Computed values

corundum (aluminium oxide), Hf-vacancy pair (Hf(Al)–Vac(Al)), charge 0, spin 1, about C1 symmetry, nucleus: Al with 6 O at 1.83 to 1.96 Å, 1.88 Å from the atom with the most spin by PBEsol on HSE06 geometries (remark: the isotropic part lacks core polarization) → isotropic ²⁷Al hyperfine coupling a -8.38 MHz, axial ²⁷Al hyperfine coupling b (A∥ = a + 2b) 0.53 MHz
aluminium nitride (AlN), Mg-Zn pair (Mg(Al)–Zn(Al)), charge -1, spin 1/2, about Cs symmetry, nucleus: Al with 4 N at 1.85 to 1.91 Å, 2.97 Å from the atom with the most spin by DD-PBE0 on HSE06 geometries (remark: the isotropic part lacks core polarization) → isotropic ²⁷Al hyperfine coupling a 3.25 MHz, axial ²⁷Al hyperfine coupling b (A∥ = a + 2b) 0.36 MHz
monoclinic hafnium dioxide (space group P21/c), Al-Ti pair (Al(Hf)–Ti(Hf)), charge 0, spin 1/2, about C1 symmetry, nucleus: Al with 6 O at 1.85 to 2.10 Å, part of the defect, 2.1 Å from the atom with the most spin by PBEsol on HSE06 geometries (remark: a lower, rearranged state exists; the isotropic part lacks core polarization) → isotropic ²⁷Al hyperfine coupling a -15.3 MHz, axial ²⁷Al hyperfine coupling b (A∥ = a + 2b) 0.51 MHz
ordered Hf0.5Zr0.5O2 (space group Pc), Al-W pair (Al(Zr)–W(Hf)), polar orthorhombic phase, Hf and Zr in alternate (001) planes, charge 0, spin 1/2, about C1 symmetry, nucleus: Al with 5 O at 1.81 to 2.06 Å, part of the defect, 3.86 Å from the atom with the most spin by r²SCAN on HSE06 geometries (remark: the isotropic part lacks core polarization) → isotropic ²⁷Al hyperfine coupling a 0.31 MHz, axial ²⁷Al hyperfine coupling b (A∥ = a + 2b) 0.33 MHz
bixbyite yttrium(III) oxide, Al-N pair (Al(Y)–N(O)), charge 0, spin 1/2, on the Y site with 6 O at a mean 2.28 Å, about C1 symmetry, nucleus: Al with 3 O at 1.84 to 1.88 Å and 1 N at 1.95 Å, part of the defect, 1.95 Å from the atom with the most spin by r²SCAN on HSE06 geometries (remark: the isotropic part lacks core polarization) → isotropic ²⁷Al hyperfine coupling a -36.8 MHz, axial ²⁷Al hyperfine coupling b (A∥ = a + 2b) -0.59 MHz